Task: estimate the sX-LDA result for lead diselenide (I4/mcm) (uniaxial [100] strain of -1.5%).
Answer: calculated Eg 0.00 eV

Q: What does MACE-MPA-0 (machine-learned potential) give for germanium disulfide (I-42d) ((110) plane strained biaxially by +2.4%, remaining dimensions unchanged) (remark: without LO-TO splitting)?
A: The highest Γ-point phonon frequency is 349 cm-1.

Q: What does PBEsol+DMFT give for Ag8TiZrSc2 (I4/mmm)?
A: The largest persistent d-electron local moment in the paramagnet is 0.912 μ_B, the maximum short-time (τ = 0) d-shell moment is 1.827 μ_B and the quasiparticle mass renormalization is 1.720.

Task: estimate the HSE06 hybrid DFT result for AlCs2H5 (P4/mmm).
Answer: calculated Eg 3.17 eV

Task: estimate the r2SCAN meta-GGA result for PbPdF6 (R-3m).
Answer: ⟨ε∞⟩ 3.622 and long-wavelength refractive index n∞ averaged over polarisation directions 1.903

Task: estimate the SevenNet-0+D3(BJ) (machine-learned potential) result for CuSrO6I (P312) (uniaxial [1-100] strain of +1.5%).
Answer: atomic volume 13.9 Å3/atom

Q: What does SCAN give for MgCu2SiTe4 (I-42m)?
A: The harmonic mean of the directional hole effective masses is 0.237 m_e.

Task: estimate the HSE06 hybrid DFT result for Mo2Al (P-3m1).
Answer: calculated Eg 0.00 eV

Q: What does AM05 give for rock-salt cadmium sulfide (-1% equibiaxial strain in (001))?
A: The E_strained − E_unstrained is 2.135 meV per atom and the ⟨σ∥⟩ (tension positive) is -1.767 GPa.

Q: What does WC give for Au2ZnSnS3Te (Cm)?
A: The density of states N(E) averaged over approximately EF ± 0.2 eV is 0.204 states/eV per atom.

Q: What does WC give for CaAs2S3O (Cm) (remark: doubtful: it includes the strain energy of another functional's geometry)?
A: The E_f is -0.88 eV atom⁻¹.

Q: What does r2SCAN meta-GGA give for AlGa2ScN4 (Cmmm)?
A: The electron effective mass is 0.22 m_e.